Computed values

Compound; Symmetry; Case; Theory; Remark; Average electron effective mass [m₀]
C6H4Br2S; P21/c; at 1 GPa; SG4; doubtful; 6.13
tetragonal Na2CaSiSe4; I-42m, #121; -; PBEsol; -; 0.23